{"formula": "layer-ordered wurtzite AlN with B on 8.33% of cation sites, filling one basal plane after the next adjacent one", "case": "relaxed lattice, Al44B4N48 simulation cell", "xc": "DFT (PBEsol)", "remark": "the same calculation in r2SCAN+rVV10 missed its lab check", "high-frequency dielectric constant perpendicular to the c axis": 4.64, "electronic dielectric constant along [0001]": 4.83}